r2SCAN meta-GGA gives MoTa12O33 (C2, monoclinic) an elastic constant (C44) of 56.1 GPa, an elastic constant (C55) of 98.2 GPa, an elastic constant (C66) of 52.2 GPa, an elastic constant (C15) of -54.4 GPa, an elastic constant (C25) of -3.5 GPa and an elastic constant (C35) of 60.3 GPa.
HSE06 + spin-orbit coupling predicts that holes in cubic ZrZnF6 has a Seebeck coefficient at 900 K (doping 1e+18 per cm³) of 848 μV/K, a Seebeck coefficient at 900 K (doping 1e+19 per cm³) of 650 μV/K, a Seebeck coefficient at 900 K (doping 1e+20 per cm³) of 451 μV/K and a Seebeck coefficient at 900 K (doping 1e+21 per cm³) of 252 μV/K.